First-principles data

* gaseous P(CF3)3, name: tris(trifluoromethyl)phosphine: ωB97X-D3(BJ) zero-point vibrational energy (ZPVE) 1.234 eV
* near-interfacial V_O in an amorphous ZrO<sub>2</sub>/Al<sub>2</sub>O<sub>3</sub> bilayer, both layers amorphous, distance to interface 1 = 1.8 Å, in a-ZrO<sub>2</sub>, Zr coordination number 4: HSE06 (remark: one site in one model; the glass itself may hold the carrier; this method missed its lab check) ε(+1/0) − E<sub>VBM</sub>, a-ZrO<sub>2</sub> 4.55 eV, (+1/0) charge transition level below the CBM of amorphous ZrO<sub>2</sub> 0.51 eV, ε(+1/0) − E<sub>VBM</sub>, a-Al<sub>2</sub>O<sub>3</sub> 4.59 eV, (+1/0) charge transition level below the CBM of amorphous Al<sub>2</sub>O<sub>3</sub> 0.85 eV
* a (001) superlattice of rutile TiO2 and HfO2, 5 and 1 cation planes in turn, stress-free, space group C2/m, the ideal rutile cell's axes a ≤ b: PBEsol (remark: the same calculation in PBEsol on the r2SCAN+rVV10 structure missed its lab check; the rutile cell can't hold a distortion that may lower it) electronic contribution to the permittivity along a 6.60, electronic dielectric constant ε<sub>∞</sub> along b 6.60, high-frequency relative permittivity parallel to the c axis 7.83
* Ag<sub>7</sub>Ca<sub>2</sub> (Cmcm, orthorhombic), r2SCAN-relaxed structure, b < a < c: r2SCAN v<sub>F</sub> (Fermi-surface average) 7.43 ×10⁵ m/s
* wolfram (W) (Im-3m, cubic), diffusion of interstitial N, path: the lowest for long-range travel: RPBE E<sub>mig</sub> 0.70 eV
* a-SiO<sub>2</sub> with an OH site density of 4.1 sites/nm², reaction O-H* + HfCl4 → O-HfCl3* + HCl at a full inhibitor layer of (dimethylamino)trimethylsilane (bound by SiMe3(NMe2) + H* → SiC3H9* + C2H7N; 2.8 per nm²), lateral cell area 1.45 nm², under 10 Pa of gas: transition-state theory on rev-vdW-DF2//r2SCAN+rVV10 (remark: not checked against measurements; one patch of a glass that a learned potential made; the slab has a lower form; with estimated vibrations) activation energy of the reaction from the adsorbed state, from the local Arrhenius slope at 250 °C 1.25 eV, common logarithm of the forward reaction rate coefficient (per second, from the adsorbed state) at 250 °C -0.5, log10(k_−1/s⁻¹) for the reverse step at 250 °C 6.2, base-10 logarithm of the reactive sticking coefficient, 250 °C -14.3
* bare α-Al2O3(0001), O atom (bonded to H and O, and to Al of the surface) of intact adsorbed H2O2, coverage 0.73 per nm²: r2SCAN ΔSCF on r2SCAN+rVV10 geometries (remark: not checked against measurements) initial-state part of the O 1s shift (relative to O bonded to H and O in gaseous H2O2) 1.82 eV
* amorphous In-Ga-Zn oxide (In:Ga:Zn = 1:1:2), O atom (neighbours Ga at 1.85 Å (which has 4 O), In at 2.08 Å (5 O), In at 2.19 Å (4 O); 3.57 Å from the defect) at an O vacancy (charge 0; the missing O was bonded to 1 In, 1 Ga and 2 Zn; nearest metals Zn at 1.6 Å, In at 1.9 Å, Zn at 2.3 Å, Ga at 2.5 Å and Zn at 3.2 Å), 1 eV broadening, energy scale calibrated to ZnO's measured peak: r2SCAN with half a core hole (remark: such values missed their lab check; a learned potential made the glass; it may ionize in a larger cell; includes a lasting rearrangement of the glass) E<sub>onset</sub> (O K-edge, σ = 0.25 Mb) 531.60 eV, centre of gravity of the oxygen K-edge X-ray absorption spectrum over 528–548 eV 538.35 eV, position of the 1st of 3 absorption peaks at the O K edge 534.0 eV, energy of the 2nd of 3 peaks in the O K-edge XANES 537.2 eV, O K-edge XANES peak position (peak 3 of 3) 543.7 eV
* RuAl (Pm-3m), free-standing 2.95 nm thick (110) film, 14 atomic layers, with 7.9 N atoms/nm² adsorbed in an ordered layer on the top face, 300 K, current along [001], by projection on atomic spheres: r2SCAN (remark: magnetic here, unlike the bulk, perhaps spuriously; functionals differ widely on its moments) fraction of the ballistic conductance carried by layer 12 from the top (Al/Ru) 7.1 %, fraction of the ballistic conductance carried by layer 13 from the top (Al/Ru) 7.1 %, fraction of the ballistic conductance carried by layer 14 from the top (Al/Ru) 7.7 %
* chromium–germanium neutral-atom pair in isolation, projectile: Cr, target: Ge at rest, energy: lab frame, scattering: classical, potential: repulsive part, state: lowest found: scalar-relativistic r2SCAN (remark: not checked against measurements) nuclear stopping cross section at 172 eV 306 eV Å², nuclear stopping cross section at 515 eV 559 eV Å², nuclear stopping cross section at 1716 eV 947 eV Å², nuclear stopping cross section at 5148 eV 1450 eV Å²
* short-circuited TaC(111)/Al<sub>0.67</sub>Sc<sub>0.33</sub>N(0001)/TaC(111) capacitor with a wurtzite film and C-terminated electrodes, ferroelectric: 8 cation layers, single domain, ordering: zigzag minority-cation chains, electrodes: rock-salt TaC strained to the ferroelectric, interfaces: abrupt: LDA on r2SCAN+rVV10 geometries (remark: not checked against measurements) out-of-plane E-field in the film (negative if depolarizing) 2.0 MV/cm
* Si-O bond breaking by H<sub>3</sub>PO<sub>4</sub> in the water-solvated Si(CH<sub>3</sub>)<sub>2</sub>(OH)-OSiH<sub>3</sub> cluster model of a low-permittivity organosilicate, extra explicit H2O: 3, etchant: 1 mol/L, pathway: direct, no adduct: ωB97M-V/C-PCM//B3LYP-D4 (remark: this method missed its lab check; the change with temperature is unreliable) log10 of the pseudo-first-order Eyring rate constant per bond in s⁻¹ at 80 °C and 1 mol/L etchant -3.8, log10 of the pseudo-first-order Eyring rate constant per bond in s⁻¹ at 160 °C and 1 mol/L etchant -2.7